First-principles data

| compound | space group | system | theory | remark | result |
|---|---|---|---|---|---|
| LiMnZrS4 | Imma | - | DFT-PBEsol | - | formation energy -1.16 eV per atom |
| S1 Te1 W1 | No. 6 | freestanding sheet, 2 ML | optB88-vdW | - | ionization energy 4.89 eV |
| Sc6Pd4CuAg | I4/mmm | - | DFT-r2SCAN | - | density of states within about 0.4 eV of the Fermi level 0.663 states/eV per atom; energy of mixing from Sc3Pd2Cu and Sc3Pd2Ag in the P4/mmm structure 6.261 meV/atom |
| B2 Cu2 S3 Se1 | No. 5 | Pd substitutional on Cu (Pd(Cu)), substitution level 1/8 | DFT-PBEsol | doubtful | substitution energy 0.84 eV |
| mercury(II) cyanamide | No. 12 | - | DFT-HSE06 | doubtful: two programs disagree under PBEsol | calculated band gap 1.77 eV |
| VPd2Cu | P4/mmm | - | DFT-HSE06 | - | density of states within about 0.2 eV of the Fermi level 0.624 states/eV per atom |
| Ag2 As1 O6 V1 | No. 2 | K substitutional on Ag (K(Ag)) (3-fold site), substitution level 1/8 | DFT-PBEsol | - | lattice constant a 6.404 Å; lattice constant b 6.413 Å; lattice constant c 7.196 Å; mean distance from the doped site to its 2 nearest neighbours 2.510 Å; change in volume per atom 1.589 % |
| Mg2 Sc3 Zr1 | No. 123 | - | DFT (LDA) | - | density of states within about 0.4 eV of the Fermi level 1.185 states/eV per atom |